Computed values

[r2SCAN meta-GGA] YPdZn (space group Cmcm): lattice constant a = 4.331 Å, lattice parameter b = 9.835 Å, unit-cell parameter c = 5.467 Å, ρ_calc = 7.436 g/cm3, average nearest-neighbour interatomic distance = 2.763 Å